crystal, case, functional, remark, formation energy in charge state -1 [eV]
Cl_O defect in a-Ga-Zn-O (Ga/Zn = 2/1), "mean over sites, Fermi level at the conduction band minimum, against ½Cl2 and ½O2", HSE, "a learned potential made the glass; not checked against measurements; some of its traps are shallow in r2SCAN, and may ionise in a larger cell", 2.90